Calculated properties

According to r²SCAN, In₅Ag₆La₃ (Immm, No. 71) has a bandwidth of hyperbolic dispersion of 0.00 eV and an average interband dielectric loss factor ε″ over the 800–2500 nm band of 36.

According to r²SCAN, CuPd₆Co (Fm3̄m, No. 225) has a main component Vzz of the EFG tensor at Co of 0.00 ×10²¹ V/m², a main component Vzz of the EFG tensor at Pd of -1.09 ×10²¹ V/m², a η of the EFG at Pd of 0.73, a Pd quadrupolar coupling magnitude of 17.3 MHz, a highest Pd NQR frequency of 4.79 MHz and a main component Vzz of the EFG tensor at Cu of 0.00 ×10²¹ V/m².

At the r²SCAN level, NbTi₂Ge (P4/mmm, No. 123) shows a reflectivity (450 nm) of 55 %, a reflectivity (550 nm) of 58 %, a reflectivity (633 nm) of 58 % and a reflectivity (650 nm) of 59 %.

At the r²SCAN level, RuCr₃N (Pm3̄m, No. 221) shows a g(EF) of 0.93 per eV per atom.